DFT results

[r2SCAN meta-GGA] Ru_Al substitutional defect at the coincidence-site interface of Al3Sc(111) and TiN(111), the latter N-terminated, interfacial solute density of one atom per 0.87 nm², 1:4 surface cells in coincidence at 0°, TiN side strained by -3.4% and -3.4% (remark: not checked against measurements; an idealized interface, with no sites tried inside the TiN; the conductor would break within itself first): surface segregation energy of a substitutional solute from bulk Al3Sc onto the Al3Sc fracture surface (< 0 when bound) = 0.43 eV